DFT results

r²SCAN+rVV10 run on intermetallic Ru2TaIn (space group Fm-3m, no. 225) finished: magnetic moment = 0.0 μ_B/atom
DFT (r2SCAN) run on niobium selenide (NbSe4) (space group P4/mcc, no. 124) finished: magnetic moment = 0.0 μ_B/atom
r²SCAN+rVV10 run on CdZnInOF5 (space group Cmm2) finished: magnetic moment = 0.0 μ_B/atom
r²SCAN+U run on KPb2Mg2V3O12 (space group I41/acd, no. 142) finished: magnetic moment = 0.0 μ_B/atom
DFT (r2SCAN) run on zinc scandium hafnium nitride (ZnSc8Hf6N15) (space group R3m, no. 160) finished: magnetic moment = 0.0 μ_B/atom
DFT (r2SCAN) run on Al2Ge2O7 (space group P2/m, no. 10) finished: magnetic moment = 0.0 μ_B/atom
hybrid DFT (HSE06) run on NaMgCdAlTe4 (space group I-4) finished: magnetic moment = 0.0 μ_B/atom
r²SCAN+rVV10 run on Sc4As3Se (space group Pm-3m, no. 221) finished: magnetic moment = 0.0 μ_B/atom
DFT (r2SCAN) run on zinc palladium oxide (Zn2PdO3) (space group P42/mmc, no. 131) finished: magnetic moment = 0.0 μ_B/atom
hybrid DFT (HSE06) run on rutile-type CaBr2 (space group P42/mnm, no. 136) finished: magnetic moment = 0.0 μ_B/atom
HSE06+D3 run on BONH2 (space group P21/c, no. 14) finished: magnetic moment = 0.0 μ_B/atom
DFT (r2SCAN) run on intermetallic TiNb3V7Mo (space group R3m, no. 160) finished: magnetic moment = 0.0 μ_B/atom